Calculated properties

InSi2VO8 (space group I-4m2, no. 119), neutral Si vacancy (site 1 of 2), cell size N_atoms = 36
functional: GGA-PBE
mean outward shift of the defect site's first shell of neighbours: 0.235 Å
largest shift of a host atom: 0.700 Å